First-principles data

| crystal | symmetry | case | method | remark | energy of substitution [eV] |
|---|---|---|---|---|---|
| ordered Ta0.5Nb0.5C | P3m1, trigonal | scandium-for-tantalum substitution (ScTa), on 1 of 9 sublattice sites | revPBE | doubtful: it includes the strain energy of another functional's geometry | 0.73 |
| Ti3Ta3Al2C4 | P3m1 | Hf substituting for Ti (site 3 of 3), 1 in 12 | PBEsol | - | 0.20 |
| ordered W0.75Mo0.25S2 | P-6m2, hexagonal | chlorine-for-sulfur substitution (ClS) (site 2 of 4), on 1 of 24 sublattice sites | r2SCAN | doubtful: it includes the strain energy of another functional's geometry | 1.59 |
| NiSi | Pmmn | Zn substituting for Ni, 1 in 16 | SevenNet-0 (machine-learned potential) | doubtful: it relaxed to a cell whose proportions differ from the given one's by over 8% | 1.69 |
| rock-salt ZrN | Fm-3m | C substituting for N, 1 in 16 | PBE | doubtful: it includes the strain energy of another functional's geometry | 1.68 |
| ScAlO3 (scandium orthoaluminate) | R32, rhombohedral | indium-for-scandium substitution (InSc), on 1 of 8 sublattice sites | r2SCAN | doubtful: it includes the strain energy of another functional's geometry | 5.08 |
| ilmenite-type lithium metaarsenate | - | tin-for-arsenic substitution (SnAs), on 1 of 8 sublattice sites | PBEsol | doubtful: it includes the strain energy of another functional's geometry | 1.14 |
| ScAu2 | I4/mmm, tetragonal | magnesium-for-scandium substitution (MgSc), on 1 of 9 sublattice sites | PET-OMAD-S (machine-learned potential) | - | 1.15 |
| GeSiN2O | Cm | Al substituting for Si, 1 in 6 | WC | doubtful: it includes the strain energy of another functional's geometry | 1.64 |
| CuAu-ordered In0.5Ga0.5Sb | - | ruthenium-for-gallium substitution (RuGa), on 1 of 8 sublattice sites | PBE | - | 1.82 |
| Ge11Si3 | P1, triclinic | antimony-for-germanium substitution (SbGe) (site 6 of 11), on 1 of 22 sublattice sites | PET-MAD-S 1.6 (machine-learned potential) | - | 0.73 |
| B2 ruthenium monosilicide | - | arsenic-for-silicon substitution (AsSi), on 1 of 16 sublattice sites | PET-OMat-S (machine-learned potential) | - | 1.60 |